{"formula": "MnZnSiO₅", "sg": "P1̄", "xc": "r2SCAN+U", "average electron effective mass [mₑ]": 6.20}
{"formula": "C7H5BrN2S", "sg": "P-1", "xc": "r2SCAN+rVV10", "average electron effective mass [mₑ]": 5.80}
{"formula": "Ag5IF4", "sg": "C2/m", "xc": "r²SCAN", "average electron effective mass [mₑ]": 0.28}
{"formula": "Hg₂CaCl₆", "sg": "P1̄", "xc": "r2SCAN+rVV10", "average electron effective mass [mₑ]": 0.61}
{"formula": "TlBiMnF6", "sg": "P-31c", "xc": "r2SCAN+U", "average electron effective mass [mₑ]": 2.70}
{"formula": "C₁₄H₉ClN₂O₂S", "sg": "P1̄", "xc": "r2SCAN+rVV10", "average electron effective mass [mₑ]": 13.00}
{"formula": "BaCe2MnN4", "sg": "Cmcm", "xc": "r²SCAN", "average electron effective mass [mₑ]": 2.20}
{"formula": "SiO₂", "sg": "P6₃22", "xc": "r²SCAN", "average electron effective mass [mₑ]": 0.58, "measured": "SiO2 (amorphous): electron mass = 0.5 m_e (film, tunnelling effective mass, thermally grown thin oxide, Fowler-Nordheim tunnelling)"}
{"formula": "CrAgCs₂I₆", "sg": "Fm3̄m", "xc": "r2SCAN+U+rVV10", "average electron effective mass [mₑ]": 0.71}
{"formula": "La₂GeBr₂", "sg": "P3̄m1", "xc": "r2SCAN+rVV10", "average electron effective mass [mₑ]": 0.41}
{"formula": "Y₂TeSeS", "sg": "C2/m", "xc": "r2SCAN+rVV10", "average electron effective mass [mₑ]": 0.90}
{"formula": "PbCrOsO6", "sg": "P312", "xc": "r²SCAN", "average electron effective mass [mₑ]": 1.00}
{"formula": "C₁₀H₁₃N₃O₃", "sg": "P2₁", "xc": "r2SCAN+rVV10", "average electron effective mass [mₑ]": 7.70}
{"formula": "Ba8AuP5", "sg": "I-4", "xc": "r2SCAN+rVV10", "average electron effective mass [mₑ]": 1.30}
{"formula": "ZnMgCs₂F₆", "sg": "R3̄m", "xc": "r²SCAN", "average electron effective mass [mₑ]": 0.57}
{"formula": "NiMoO₉P₂", "sg": "Pnma", "xc": "r2SCAN+U", "average electron effective mass [mₑ]": 4.30}
{"formula": "NiTeO₄", "sg": "P2/m", "xc": "r2SCAN+U+rVV10", "average electron effective mass [mₑ]": 0.49}
{"formula": "NpSc₂Cs₃Se₆", "sg": "C2/m", "xc": "r2SCAN+rVV10", "average electron effective mass [mₑ]": 0.58}
{"formula": "AlCaCsF₆", "sg": "Imma", "xc": "r²SCAN", "average electron effective mass [mₑ]": 0.53}
{"formula": "Ag3NbSe4", "sg": "P-43m", "xc": "r2SCAN+rVV10", "average electron effective mass [mₑ]": 1.30}
{"formula": "AcBiNa₂F₈", "sg": "Pmmm", "xc": "r²SCAN", "average electron effective mass [mₑ]": 0.99}
{"formula": "VAsO₄", "sg": "Pnna", "xc": "r²SCAN", "average electron effective mass [mₑ]": 2.60}
{"formula": "NpMgS₃", "sg": "P2₁/m", "xc": "r²SCAN", "average electron effective mass [mₑ]": 11.00}
{"formula": "AuCsCl₂", "sg": "P6₃/mmc", "xc": "r2SCAN+rVV10", "average electron effective mass [mₑ]": 0.84}